First-principles data

crystal; space group; case; method; remark; result
NiPZr2; P2_1/m, #11; structure optimized with r2SCAN, axes chosen so that c > a > b; LAK + Boltzmann transport with a constant mean free path; not checked against measurements; "orbital magnetoresistance with the field perpendicular to the current (three-axis average, field × mean free path = 100 T nm) 1.6 %; orbital magnetoresistance with the field perpendicular to the current (three-axis average, field × mean free path = 1000 T nm) 43 %; longitudinal orbital magnetoresistance Δρ/ρ at Bℓ = 100 T nm, averaged over three axes 0.72 %; longitudinal orbital magnetoresistance Δρ/ρ at Bℓ = 1000 T nm, averaged over three axes 17 %"
zinc-blende boron phosphide; -; tin substituting for boron (SnB); r2SCAN; -; Bader charge of the Sn atom in charge state +1 1.02 e
MoS2 monolayer with an F adatom density of 11.5 nm⁻²; -; removal of one surface atom as MoF6(g), surface unit cell of 1.40 nm²; r2SCAN+rVV10; "not checked against measurements; a rebuilt layer, which a real surface needn't reach; an upper bound; its electronic state is in doubt"; minimum removal energy over the sites sampled, any ligands coming from the surface 3.43 eV
Ir(111) with adsorbed CH3CHC(O)CCHCHC; -; -; rev-vdW-DF2; -; "total net Bader charge summed over the adsorbate atoms -0.77 e; work function shift on adsorption at 1 adsorbate per 1.03 nm² -0.88 eV; largest harmonic frequency of the adsorbed species 3039 1/cm"
isolated Mo adatom on Ta(110) whose top layer contains Ag at a fraction of 1/4; -; -; PBEsol; "the same calculation in r2SCAN+rVV10 missed its lab check on metal adatoms; the added element's arrangement is assumed"; adatom binding energy relative to the free atom (negative = bound) -5.282 eV
clean Mo(110); -; "reaction Hf(NMe2)4 → C8H23HfN4* + H* (by C-H scission; Hf(NMe2)4 = tetrakis(dimethylamido)hafnium) at a full inhibitor layer of aniline (bound by aniline → C6H6N* + ½ H2; 2.6 per nm²), supercell area 1.54 nm², p_gas = 10 Pa"; transition-state theory on optB88-vdW//r2SCAN+rVV10; "not checked against measurements; a product has no bond to the surface, and might desorb; assumes that the H is carried off; with estimated vibrations"; "log10 of the net turnover frequency in s⁻¹ at 150 °C, neglecting competing reactions -12.4; log10 of the net turnover frequency in s⁻¹ at 250 °C, neglecting competing reactions -11.2; log10 of the net turnover frequency in s⁻¹ at 350 °C, neglecting competing reactions -10.4"
alpha-germanium telluride; -; titanium at an interstitial site (Ti_i), at the chemical-potential limit giving the lowest formation energy, Δμ(Ti) = -2.34 eV (elemental reference); r2SCAN+rVV10 with HSE06 band edges; "a lower state may be missing; not checked against measurements"; "ΔEf(q = +4) with the Fermi energy at the VBM 1.93 eV; ΔEf(q = +3) with the Fermi energy at the VBM 1.94 eV; ΔEf(q = +2) with the Fermi energy at the VBM 2.01 eV; ΔEf(q = +1) with the Fermi energy at the VBM 2.48 eV; ΔHf (EF = E_VBM + Eg/2) 2.73 eV"
gas-phase reaction Li(Me-amd) → Li + Me-amd; -; Me-amd: N,N'-dimethylacetamidinato; a collision-limit estimate on PBE0-D3(BJ); not checked against measurements; "upper-bound log10 k(p→∞) at 200 °C, with k in s⁻¹ -21.6; upper-bound log10 k(p→∞) at 300 °C, with k in s⁻¹ -15.0; upper-bound log10 k(p→∞) at 400 °C, with k in s⁻¹ -10.3"